DFT results

HSE06 predicts that W2MgCaO8 in No. 82 (remark: doubtful: the cell and its end members may not have kept one structure) has a ΔH_mix relative to CaWO4 (I41/a) and MgWO4 (I41/a) of 21.99 meV atom⁻¹.